| crystal | symmetry | method | result |
|---|---|---|---|
| V4SiTe4S4 | #216 | DFT (r2SCAN) | phonon band center 206 cm⁻¹; T_D derived from the average phonon frequency 396 K; largest phonon band gap 48 cm⁻¹; energy of zero-point lattice vibrations 38.4 meV atom⁻¹; specific isochoric heat capacity c_v at T = 298 K 0.337 J/g·K |
| Nb2O3 | #15 | DFT (r2SCAN) | first moment of the normalized niobium partial phonon density of states 250 cm⁻¹; first moment of the normalized oxygen partial phonon density of states 453 cm⁻¹ |
| SrGeSe2 | C2/c | r2SCAN+rVV10 | first moment of the normalized strontium partial phonon density of states 115 cm⁻¹; first moment of the normalized germanium partial phonon density of states 114 cm⁻¹; first moment of the normalized selenium partial phonon density of states 121 cm⁻¹ |
| RhTiAs | #216 | DFT (r2SCAN) | first moment of the normalized titanium partial phonon density of states 246 cm⁻¹; first moment of the normalized rhodium partial phonon density of states 174 cm⁻¹; first moment of the normalized arsenic partial phonon density of states 191 cm⁻¹ |
| VMgO2 | #166 | r2SCAN+U | first moment of the normalized magnesium partial phonon density of states 345 cm⁻¹; first moment of the normalized vanadium partial phonon density of states 267 cm⁻¹; first moment of the normalized oxygen partial phonon density of states 444 cm⁻¹ |
| SrGe2O5 | #64 | DFT (r2SCAN) | first moment of the normalized strontium partial phonon density of states 119 cm⁻¹; first moment of the normalized germanium partial phonon density of states 292 cm⁻¹; first moment of the normalized oxygen partial phonon density of states 477 cm⁻¹ |
| PtCa8N4 | #216 | DFT (r2SCAN) | first moment of the normalized calcium partial phonon density of states 197 cm⁻¹; first moment of the normalized platinum partial phonon density of states 62 cm⁻¹; first moment of the normalized nitrogen partial phonon density of states 345 cm⁻¹ |
| CdBeSi2P4 | #82 | DFT (r2SCAN) | first moment of the normalized beryllium partial phonon density of states 442 cm⁻¹; first moment of the normalized cadmium partial phonon density of states 115 cm⁻¹; first moment of the normalized silicon partial phonon density of states 354 cm⁻¹; first moment of the normalized phosphorus partial phonon density of states 312 cm⁻¹ |
| InGeWO6 | #102 | r2SCAN+U | first moment of the normalized indium partial phonon density of states 185 cm⁻¹; first moment of the normalized germanium partial phonon density of states 266 cm⁻¹; first moment of the normalized tungsten partial phonon density of states 189 cm⁻¹; first moment of the normalized oxygen partial phonon density of states 481 cm⁻¹ |
| diaspore (AlO(OH)) | Pnma | DFT (r2SCAN) | first moment of the normalized aluminum partial phonon density of states 430 cm⁻¹; first moment of the normalized oxygen partial phonon density of states 529 cm⁻¹; first moment of the normalized hydrogen partial phonon density of states 1699 cm⁻¹ |
| Cu2C2N3H2Br2 | #15 | DFT (r2SCAN) | first moment of the normalized copper partial phonon density of states 144 cm⁻¹; first moment of the normalized carbon partial phonon density of states 894 cm⁻¹; first moment of the normalized nitrogen partial phonon density of states 749 cm⁻¹; first moment of the normalized hydrogen partial phonon density of states 1661 cm⁻¹; first moment of the normalized bromine partial phonon density of states 103 cm⁻¹ |
| NbNaKOF5 | #33 | DFT (r2SCAN) | first moment of the normalized potassium partial phonon density of states 124 cm⁻¹; first moment of the normalized sodium partial phonon density of states 207 cm⁻¹; first moment of the normalized niobium partial phonon density of states 264 cm⁻¹; first moment of the normalized oxygen partial phonon density of states 420 cm⁻¹; first moment of the normalized fluorine partial phonon density of states 282 cm⁻¹ |